Calculated properties

We ran PET-MAD-S 1.6 (machine-learned potential) on rock-salt ZnTe in Fm-3m and found that its bulk modulus B0 is 55 GPa. As measured, ZnTe (zincblende, F-43m) has a bulk modulus of 51 GPa.